Computed values

At the RPBE//rev-vdW-DF2 level, MoF$_6$(ads) → MoF$_5$(ads) + F(ads) on Mo(110) at a H precoverage of 10.7 nm⁻² (periodic surface cell of 1.12 square nanometres) (remark: the barrier may be too low, as DFT didn't follow the whole path; no saddle was found on the path; it binds differently on the clean surface; the clean surface's value is doubtful; the top lies below the separated reactants or products) shows a shift in the gas-referenced energy maximum of the proposed path relative to the clean surface of 0.48 eV.
According to PBE0-D3(BJ), gaseous GeMe3(CH2tBu) has a minimum Ge-C distance from the central atom to a ligand of 1.955 Å, a longest Ge-C bond length, centre to ligand of 1.969 Å, an intrinsic atomic orbital charge on the central Ge of 0.99 e and a central-atom Ge charge from Bader charge analysis of 1.59 e.
According to harmonic transition-state theory on r²SCAN+rVV10//rev-vdW-DF2, Ta(HF)NF$_2$* → TaNF$_2$* + HF* on the N-terminated ε-TaN(10-11) surface (remark: the same calculation in rev-vdW-DF2 missed its lab check on barriers; freeing the products takes more than this barrier; a reactant or product has no intact minimum; further bonds break past the saddle) has a log10 of the rate constant of the forward reaction in s⁻¹ at 200 °C of 11.7, a log10 of the rate constant of the forward reaction in s⁻¹ at 300 °C of 11.9 and a log10 of the rate constant of the forward reaction in s⁻¹ at 400 °C of 12.1.
At the r²SCAN level, Be-doped GaAs (F-43m, 8.1×10²⁰ cm⁻³, 3.7% of Ga sites substituted) (periodic dopants in the neutral charge state, lattice vectors of the r2SCAN-relaxed undoped host) (remark: the same calculation in HSE06 missed its lab check) shows a change in m$_{opt}$ with SOC relative to without SOC (undoped host, RBA, matched hole density) of 23 %.
At the PBE0-D3(BJ)//ωB97X-D3(BJ) level, the gas-phase dissociative electron attachment e⁻ + InMeEt → InMe + C2H5⁻ (remark: not checked against measurements) shows a thermochemical onset at 0 K of 1.27 eV.
According to PBEsol + transition-state theory with r²SCAN vibrations, the ruthenium monovacancy on the mixed aluminum–ruthenium termination of Os$_2$Al$_3$-type Ru$_2$Al$_3$(112) (unreconstructed, termination with the lowest surface energy) (remark: the same calculation in r2SCAN missed its lab check on pure metals' adatoms; a lower path may exist; this ideal face wouldn't be stable in equilibrium; uses lower magnetic states in which it wasn't relaxed) has a lg D$_{defect}$ (D in cm²/s, 300 °C, ⊥ [-110]) of -34.4.
At the scalar-relativistic Hartree-Fock level, a single gas-phase pair of neutral Ca and Kr atoms (lowest state found, referenced to the free atoms) (remark: not checked against measurements) shows an interatomic potential energy U(r) at r = 1.2 Å of 72.97 eV, an interatomic potential energy U(r) at r = 1.3 Å of 53.18 eV, an interatomic potential energy U(r) at r = 1.4 Å of 38.67 eV, an interatomic potential energy U(r) at r = 1.5 Å of 28.29 eV, an interatomic potential energy U(r) at r = 1.6 Å of 20.72 eV and an interatomic potential energy U(r) at r = 1.8 Å of 11.08 eV.
At the r²SCAN+rVV10 level, the 8-cation-layer unsupported (100) slab of anatase TiO$_2$ (space group I41/amd) (cell: 2×1, cell area: 72 Å², H$_2$O uptake: 10 per face per cell) (remark: not checked against measurements; some molecules are loosely bound and turn easily; sensitive to the arrangement of H; the k-mesh can miss a band edge) shows a mean electron affinity χ of the two faces, referenced to the bulk conduction band minimum of 3.83 eV.
At the scalar-relativistic Hartree-Fock level, an isolated pair of neutral B and Re atoms (lowest electronic state found, relative to the separate atoms) (remark: not checked against measurements; lacks spin-orbit coupling, which matters here) shows an interatomic potential energy U(r) at r = 0.7 Å of 193.7 eV, an interatomic potential energy U(r) at r = 0.8 Å of 115.2 eV, an interatomic potential energy U(r) at r = 0.9 Å of 69.99 eV, an interatomic potential energy U(r) at r = 1 Å of 42.23 eV, an interatomic potential energy U(r) at r = 1.1 Å of 25.86 eV and an interatomic potential energy U(r) at r = 1.2 Å of 15.59 eV.
At the PBEsol on r²SCAN geometries level, one impact of a neutral 25 eV Ar atom on pristine tungsten (110) surface (incident along the normal, on a line that passes 1.57 Å from W at the top and 1.69 Å from W at the top, slab at 0 K, at the moment of the greatest force on the projectile) (remark: not checked against measurements; one trajectory, not a mean) shows a potential energy V (zero for the slab at rest with the projectile far away) of 14.49 eV.
According to r²SCAN, the 13 non-hydroxyl O atoms (those within 4 Å of the defect) at interstitial H (charge +1; as a hydroxyl; nearest metals In at 2.6 Å, In at 2.7 Å, In at 2.7 Å, In at 2.8 Å and In at 3.0 Å) in a-InZnO (In:Zn = 5:1) (remark: not checked against measurements; a learned potential made the glass; without the cell's charged background, about 0.2 eV higher per unit of positive charge) has an average initial-state O 1s core-level binding energy shift relative to the same atoms in the defect-free structure of 0.12 eV.
According to harmonic transition-state theory on RPBE//rev-vdW-DF2, the reaction SiH2I2* → SiH2I* + I* on Si-terminated TiSi(210) (axes b < c < a) (remark: it probably has a faster way to split; no saddle, as the path falls straight to the products) has a log10 of the rate constant of the forward reaction in s⁻¹ at 200 °C of 12.3, a log10 of the rate constant of the forward reaction in s⁻¹ at 300 °C of 12.4, a log10 of the rate constant of the forward reaction in s⁻¹ at 400 °C of 12.5, a 300 °C reverse rate constant per site at unit coverages, log10(k/s⁻¹) of 9.6 and a base-10 logarithm of the reactive sticking coefficient at 300 °C of 0.0.
At the HSE06 on r²SCAN geometries level, an O atom (neighbours Zn at 1.89 Å (which has 3 O), In at 2.04 Å (6 O), In at 2.13 Å (5 O); 3.41 Å from the defect) at an O vacancy holding one H (charge 0; as H on metal; the missing O was bonded to 1 In, 1 Ga and 1 Zn; nearest metals In at 1.9 Å, Zn at 2.0 Å, Ga at 2.3 Å, In at 2.8 Å and In at 3.5 Å) in amorphous-phase InGaZnO$_4$ (remark: a learned potential made the glass; it may ionize in a larger cell; this form is never the stable one in HSE06) shows a local s spin magnetization inside the PAW sphere of 0.007 electrons and an α minus β p-electron population in the atom's PAW sphere of 0.036 electrons.
At the ωB97M(2)//PBE0-D3(BJ) level, the gas-phase reaction TiMe4 + HF → TiMe3F + CH4 (remark: not checked against measurements; the reactants first form a complex; the barrier from the reactants' complex may be much higher) shows an enthalpy of activation at 298 K (one step, relative to separated reactants) of -8.8 kJ/mol.
At the rev-vdW-DF2 level, the step Ti(CH$_3$)Cl$_3$* + H* → TiCl$_3$* + CH$_4$* on the Al-terminated γ-TiAl(110) surface (remark: a much lower path may exist) shows a titanium-carbon distance in the activated complex (bond being broken) of 2.28 Å, a carbon-hydrogen distance in the activated complex (bond being formed) of 1.59 Å, a ν‡ (magnitude of the imaginary frequency, fixed slab) of 783 cm-1, a transition-state net Bader charge of the adsorbate of -1.67 e and a zero-point vibrational energy correction to the forward reaction barrier of -0.03 eV.
According to transition-state theory on ωB97M-V//PBE0-D3(BJ), the gas-phase reaction Ru(EtCp)Me(CO)2 + NH3 → Ru(EtCp)(NH2)(CO)2 + CH4 (remark: not checked against measurements; the barrier from the reactants' complex may be much higher) has a common logarithm of the pseudo-unimolecular rate constant in s⁻¹ at 200 °C with the co-reactant at 100 Pa of -24.4, a common logarithm of the pseudo-unimolecular rate constant in s⁻¹ at 300 °C with the co-reactant at 100 Pa of -19.7 and a common logarithm of the pseudo-unimolecular rate constant in s⁻¹ at 400 °C with the co-reactant at 100 Pa of -16.3.